DFT results

r²SCAN run on ordered Mg0.4Zn0.6S0.2Te0.8 [R3m] finished: formation energy = -0.9 eV per atom
PET-OMat-S (machine-learned potential) run on ordered MoVS1.5Te2.5 [P3m1], neutral Mo vacancy (site 1 of 2), 36-atom cell, from the pure elements (remark: doubtful: it includes the strain energy of another functional's geometry) finished: formation energy = 3.3 eV